Calculated properties

Task: estimate the r2SCAN+rVV10 result for the (130) face of tungsten nitride (W2N3) (Cm).
Answer: surface energy 2.93 J/m2

Task: estimate the r²SCAN result for the (013) face of YCoNi intermetallic (Imma).
Answer: surface energy 1.57 J/m2

Task: estimate the r2SCAN+rVV10 result for the (013) face of strontium copper germanide (Sr3Cu4Ge4) (Immm).
Answer: surface energy 1.12 J/m2

Q: What does r2SCAN+rVV10 give for the LiGe2Te3 (101) surface (Pnma)?
A: The surface energy is 0.35 J/m2.

Q: What does r2SCAN+rVV10 give for the Sc2Se2O10Te (10-1) surface (P2_1/c)?
A: The surface energy is 0.65 J/m2.

Task: estimate the r²SCAN result for the (001) face of yttrium ruthenium germanide (YRu2Ge2) (I4/mmm).
Answer: surface energy 1.29 J/m2

Task: estimate the r²SCAN result for the (0001) face of lithium palladium antimonide (LiPdSb) (P6_3/mmc).
Answer: surface energy 0.46 J/m2

Q: What does r²SCAN give for the sulvanite-type TaCu3Se4 (311) surface (remark: may be polar)?
A: The surface energy is 0.63 J/m2.

Q: What does r²SCAN give for the half-Heusler NiTmSb (210) surface (spin-unpolarized)?
A: The surface energy is 1.52 J/m2.

Q: What does r2SCAN+rVV10 give for the (10-2) surface of SrBiVO5 (P-1)?
A: The surface energy is 0.60 J/m2.

Task: estimate the r²SCAN result for the (10-14) face of yttrium aluminum silicide (Y2Al3Si) (R-3m).
Answer: surface energy 1.38 J/m2

Task: estimate the r²SCAN result for the Sc4AsTe3 (201) surface (Cmmm).
Answer: surface energy 0.43 J/m2